| formula | space group | system | functional | rise of the phonon-limited resistivity with temperature at 300 K [% per K] |
|---|---|---|---|---|
| Re5Ta4Hf | P4/mmm, no. 123 | - | Ziman's formula (on r2SCAN's electron-phonon coupling, with PBEsol's spin-orbit correction) | 0.366 |
| Ta2Ge | Pnma | - | Ziman's formula (on r2SCAN's electron-phonon coupling, with PBEsol's spin-orbit correction) | 0.357 |
| ordered Hf0.5Ti0.5N | P6_3/mmc, no. 194 | spin-orbit: if heavy | Ziman's formula (on r2SCAN's electron-phonon coupling, with PBEsol's spin-orbit correction) | 0.431 |
| Pd4Hf3Ge4 | Immm, no. 71 | - | Ziman's formula (on r2SCAN's electron-phonon coupling, with PBEsol's spin-orbit correction) | 0.353 |